DFT (r2SCAN) run on wurtzite GaN (P63mc), F on N's site next to F on N's site, charge +2 (remark: such values missed their lab check) finished: initial-state N 1s core-level binding-energy shift relative to the perfect crystal (single atom 2.7 Å from the defect center, lower value of the 2 inequivalent sites at that distance) = 0.90 eV, initial-state chemical shift of the nitrogen 1s binding energy, referenced to the perfect lattice, for the atom with the higher value of 2 distinct kinds lying 2.7 Å from the centre of the defect = 0.97 eV, defect-induced change in the 1s binding energy of one nitrogen atom 3.3 Å from the center of the defect (initial-state model, relative to the perfect crystal) = 0.79 eV, defect-induced change in the 1s binding energy of one nitrogen atom 3.5 Å from the center of the defect (initial-state model, relative to the perfect crystal) = 0.95 eV, defect-induced change in the 1s binding energy of one nitrogen atom 4.2 Å from the center of the defect (initial-state model, relative to the perfect crystal) = 0.80 eV, defect-induced change in the 1s binding energy of one nitrogen atom 4.3 Å from the center of the defect (initial-state model, relative to the perfect crystal) = 0.83 eV
DFT (r2SCAN) run on beta-silicon nitride (P63/m), boron on the silicon site, charge -1 (remark: such values missed their lab check) finished: initial-state chemical shift of the N 1s binding energy with respect to the defect-free host, averaged over 4 atoms located 1.6 Å from the center of the defect = -0.91 eV, defect-induced change in the 1s binding energy of one nitrogen atom 3.2 Å from the center of the defect (initial-state model, relative to the perfect crystal) = -0.66 eV, defect-induced change in the 1s binding energy of one nitrogen atom 3.3 Å from the center of the defect (initial-state model, relative to the perfect crystal) = -0.62 eV, defect-induced change in the 1s binding energy of one nitrogen atom 3.4 Å from the center of the defect (initial-state model, relative to the perfect crystal) = -0.59 eV